{"compound": "Ru (0001), bare", "system": "tricarbonyl(trimethylenemethane)ruthenium adsorbed on a full inhibitor layer of benzoic acid (bound by PhCOOH → C7H5O2* + ½ H2; 1.9 per nm²), less one molecule per cell,, supercell area of 1.57 nm²", "method": "r²SCAN+rVV10", "minimum distance between ruthenium atoms of the molecule and surface ruthenium atoms [Å]": 2.69, "minimum C(molecule)–Ru(surface) distance [Å]": 1.92, "vertical distance of the precursor's Ru above the undisturbed layer's highest heavy atom [Å]": 0.1, "net Bader charge on the adsorbed molecule [e]": -1.19}